Simulation summary

* Na2La2Cd4As2Se3S2 [R3m], (01-18) face: r2SCAN surface energy γ 0.43 J/m²
* KSc3O5 [Pnma], (001) face: r2SCAN+rVV10 surface energy γ 0.91 J/m²
* AgCu2NbTe4 [P-42m], (001) face: r2SCAN (remark: may be polar) surface energy γ 0.45 J/m²
* ZrFeGe2 [Pbam], (110) face: r2SCAN surface energy γ 1.44 J/m²
* Zn2PtO4 [Cm], (001) surface: r2SCAN+rVV10 (remark: may be polar) surface energy γ 1.81 J/m²
* Li12Ni9Al26Si [P-3m1], (0001) face, no spin: r2SCAN+rVV10 surface energy γ 1.20 J/m²
* Fe7CoN2 [Fm-3m], (110) face: r2SCAN surface energy γ 2.06 J/m²
* scheelite-type CaZnF4, (112) face: r2SCAN surface energy γ 0.62 J/m²
* AlTiO3 [R-3], (0001) face: r2SCAN surface energy γ 1.32 J/m²
* Pt2AgAu3 [Cmcm], (001) face: r2SCAN+rVV10 surface energy γ 1.44 J/m²
* Cs2Rb2PdTe2Cl2 [Cmmm], (201) face: r2SCAN+rVV10 surface energy γ 0.37 J/m²
* Zr6Hg6C5 [P-3m1], (0001) face: r2SCAN surface energy γ 0.33 J/m²
* Co2FeAl [P4/mmm], (110) face: r2SCAN surface energy γ 2.43 J/m²
* MgHfPtZn [F-43m], (310) surface: r2SCAN surface energy γ 1.49 J/m²
* Rb3CuSi4 [Pmmn], (100) face: r2SCAN surface energy γ 0.38 J/m²
* Hf2Ta4Rh5Ir2Sb7 [P1], (001) face: r2SCAN (remark: may be polar) surface energy γ 1.70 J/m²
* Sn7Nb12O44 [P-1], (110) surface: r2SCAN surface energy γ 1.12 J/m²
* Ca2NiTeO6 [P2_1/c], (010) face: r2SCAN surface energy γ 1.35 J/m²
* pyrite-type SnO2 [Pa-3], (312) face: r2SCAN surface energy γ 1.58 J/m²
* K2Pb2Te3 [I213], (110) surface: r2SCAN+rVV10 surface energy γ 0.35 J/m²
* ScTaMnCo3 [R3m], (10-17) face: r2SCAN surface energy γ 2.41 J/m²
* Hf2SiAs3 [P-4m2], (001) surface: r2SCAN surface energy γ 0.86 J/m²
* BaCa7Mn15BeP16 [P3m1], (10-12) face: r2SCAN (remark: may be polar) surface energy γ 1.10 J/m²
* AgCuZnSiS4 [P21/c], (101) surface: r2SCAN surface energy γ 0.37 J/m²
* LaAlN2 [P3_121], (11-22) face: r2SCAN+rVV10 surface energy γ 2.01 J/m²
* Nd2O3 [P-3m1], (01-11) face: r2SCAN surface energy γ 0.92 J/m²
* Sr10Ca2Ga4Al10O32Te [I-4], (121) face: r2SCAN (remark: may be polar) surface energy γ 1.14 J/m²
* In7GaGe7O24(CO4) [P1], (-111) face: r2SCAN surface energy γ 1.05 J/m²
* RbSc2ThTe2 [P4/mmm], (001) face, another cut: r2SCAN surface energy γ 0.46 J/m²
* Sc2RuTe2 [I-42d], (110) face: r2SCAN surface energy γ 0.89 J/m²
* ordered GaSb0.2As0.8 [P2_1], (101) face: r2SCAN+rVV10 surface energy γ 0.73 J/m²
* Mg3Cu2Al [Fd-3m], (100) face: r2SCAN surface energy γ 1.23 J/m²